- K2MgV2O7 in P42/mnm: DFT (r2SCAN) bulk over shear modulus 2.25, longitudinal sound speed 4.91 km/s, transverse sound speed 2.60 km/s, mean sound speed 2.90 km/s, Debye temperature 339 K, minimum lattice thermal conductivity 0.86 W/(m K)